We ran HSE06+D3(BJ) on Mo2WZrS6Te2 (Cm) (remark: doubtful: it includes the strain energy of another functional's geometry) and found that its formation energy from the elements is -0.9 eV atom⁻¹.

When the Cs2MnF2Cl4 (100) surface (I4/mmm) (t_film = 13.8 Å) is calculated with r2SCAN, the maximum site-projected spin moment is 2.677 Bohr magnetons.

When BaFeN3 (P-1) is calculated with PBEsol, the density of electronic states g(E) within roughly 0.4 eV on either side of the Fermi level is 0.344 states/eV per atom, the spin polarization near the Fermi level is -24.90 % and the maximum site-projected spin moment is 0.192 Bohr magnetons.

Measurements on Ba3V2O8 (R-3m) find an optical gap of 4.0 eV (rhombohedral, fundamental absorption boundary, optical absorption). We ran DD-r²SCANH on Ba3V2O8 (R-3m) and found that its calculated maximum gap around the Fermi energy is 6.801 eV and its calculated HOMO-LUMO gap is 6.801 eV.

We ran PBEsol+DMFT on Sr2CuFeO3S (P4/nmm) and found that its largest long-lived d-shell local moment in the paramagnetic state is 4.647 Bohr magnetons and its maximum equal-time d-shell moment is 4.679 Bohr magnetons.

When a neutral Pu vacancy in PuO (R-3m) (28-atom cell) is calculated with PBEsol, the mean outward displacement of first-shell atoms from the defect site is 0.078 Å and the largest displacement of a host atom is 0.085 Å.

We ran r²SCAN+SOC on the (110) surface of La2AsTe (P4/mmm) (9.4 Å film) and found that its surface energy σ is 0.5 J/m2.

When platinum-site manganese (site 3 of 3) in Pt5Pd2Zn (Pbam) (10% Mn doping) is calculated with PBEsol, the density of electronic states g(E) within roughly 0.4 eV on either side of the Fermi level is 0.959 states/eV per atom, the spin polarization near the Fermi level is 5.86 %, the cell spin magnetic moment is 4.468 Bohr magnetons and the maximum site-projected spin moment is 3.710 Bohr magnetons.

When MoRu4Ni3 (Pmm2) is calculated with HSE06, the formation energy from the elements is 0.2 eV atom⁻¹.

We ran PBEsol on Sc3Ru2In3 (P31m) and found that its density of electronic states g(E) within roughly 0.4 eV on either side of the Fermi level is 0.714 states/eV per atom.

When neutral antisite silver on the scandium sublattice (next to 6 Ag, 4 Mg and 4 Sc) in Mg2Sc3Ag3 (P-1) (supercell size: 32 atoms, reference: pure elements) is calculated with r2SCAN, the formation enthalpy is 0.4 eV.

When the Cs2AgBiCl6 (100) surface (I4/m) (t_film = 3.8 Å) is calculated with PBEsol, the electron affinity (EA) is 5.1 eV.

We ran LDA on the PtPdTe2Se2 (010) surface (P2_1/c) (t_film = 6.5 Å) (remark: doubtful) and found that its WF is 5.4 eV.

We ran HSE12 on a neutral silicon monovacancy in a sheet of SiTe2 (24-site supercell) and found that its E_vac − E_VBM is 5.6 eV.

We ran r2SCAN on the Y3Cu2Al (110) surface (P4/mmm) (t_film = 4.9 Å) and found that its surface energy σ is 1.2 J/m2.

We ran r2SCAN on the VMoMnFeAl (11-20) surface (R3m) (t_film = 6.1 Å) and found that its WF is 4.9 eV.

When Fe substituting for Ru in NaBa3RuO6 (R-3c) (1 in 4) is calculated with PBEsol (remark: not the ground state; doubtful: two programs disagree under PBEsol), the maximum site-projected spin moment is 2.299 Bohr magnetons.

We ran SG4 on a thin film exposing the (100) face of Ti2WB2 (ca. 9 Å thick, in the ordered crystal's own setting, outermost Ti sites occupied by Zr) and found that its density of electronic states g(E) within roughly 0.2 eV on either side of the Fermi level is 0.620 states/eV per atom.

When a neutral yttrium monovacancy in LaYAuZn (P4mm) (32-site supercell) is calculated with HSE06, the density of electronic states g(E) within roughly 0.4 eV on either side of the Fermi level is 0.622 states/eV per atom.

When neutral antisite aluminum on the tungsten sublattice in W2Al5 (P4/mbm) (42-site supercell) is calculated with HSE06, the density of electronic states g(E) within roughly 0.4 eV on either side of the Fermi level is 0.271 states/eV per atom.

We ran PBEsol on a neutral Ta-on-W antisite (site 2 of 6) in TaNbW14 (Cmmm) (32-atom cell) and found that its density of electronic states g(E) within roughly 0.4 eV on either side of the Fermi level is 0.408 states/eV per atom.

We ran r2SCAN on the (110) surface of HfPdZn4 (P4/mmm) (10.6 Å film) and found that its surface energy σ is 1.4 J/m2.

When Ti2MoRh (Fm-3m) is calculated with PET-OMat-S (machine-learned potential), the volume per atom is 15 Å³/atom.

We ran PBEsol on the ordered K1.5Na1.5Bi (11-20) surface (P3m1) (t_film = 11.3 Å) and found that its calculated band gap is 0.2 eV.

We ran r2SCAN on NiPtAl (Pnma) and found that its compression modulus is 206 GPa.

When a thin film exposing the (010) face of TiCoNi2Al2 (~12 Å thick, indexed on the ordered crystal's axes) is calculated with PBEsol, the WF is 4.9 eV.

When ordered Cs2Ba0.5Sr0.5CdAs2 (I-42m) is calculated with r2SCAN, the hole effective mass (harmonic mean over directions) is 2.388 m_0, the modulus of rigidity (Hill average) is 9.71 GPa, the modulus of elasticity (Hill average) is 25.33 GPa, the ΔE_mix vs. P-4m2 Cs2SrCdAs2 and P-4m2 Cs2BaCdAs2 is 1.583 meV/atom, the Voigt-Reuss-Hill Poisson ratio ν_VRH is 0.304 and the aggregate compressional wave velocity VP is 2.690 km s⁻¹.

When ordered HfTe1.25S0.75 (Cm) is calculated with r²SCAN+D3(BJ), the formation energy from the elements is -1.3 eV atom⁻¹.

We ran PBEsol on indium-site titanium in chalcopyrite AgInSe2 (I-42d) (1 of 8 replaced) and found that its ΔE_sub is -0.6 eV.

We ran PBEsol on LaYO4 (Cm) and found that its hole effective mass (harmonic mean over directions) is 1.613 m_0, its modulus of rigidity (Hill average) is 57.50 GPa, its modulus of elasticity (Hill average) is 152.0 GPa, its Voigt-Reuss-Hill Poisson ratio ν_VRH is 0.322 and its aggregate compressional wave velocity VP is 6.114 km s⁻¹.

When neutral hydrogen in an interstitial position in Al5As3Se3 (Pm) (supercell size: 33 atoms, reference: pure elements) is calculated with r2SCAN, the formation enthalpy is 1.5 eV.

We ran r²SCAN+rVV10 on TiPtS2Te2 (P1) and found that its D_calc is 6.819 g/cm^3, its average nearest-neighbor distance is 2.459 Å and its mean separation ⟨d⟩ between sulfur and its 3 closest neighbors is 2.422 Å.